{"formula": "yttrium silver fluoride Y2AgF8", "sg": "C2/m, No. 12", "xc": "HSE", "remark": "without LO-TO splitting", "maximum zone-center phonon frequency (no LO-TO splitting) [1/cm]": 483}
{"formula": "Al4GaInP2Sb4", "sg": "Cm, No. 8", "xc": "HSE", "computed band gap [eV]": 1.37}
{"formula": "Ti-Cr compound Ti3Cr2", "sg": "R-3m, No. 166", "xc": "GGA-PBEsol", "remark": "without LO-TO splitting", "maximum zone-center phonon frequency (no LO-TO splitting) [1/cm]": 286}
{"formula": "Mg-Y-Sc-Al compound MgYScAl", "sg": "F-43m, No. 216", "xc": "GGA-PBEsol", "lowest q = 0 optical phonon frequency ν_opt (minus sign if imaginary) [1/cm]": 184.7, "electron-phonon mass enhancement parameter λ": 0.198, "mean free path of electrons at 300 K [nm]": 7.212}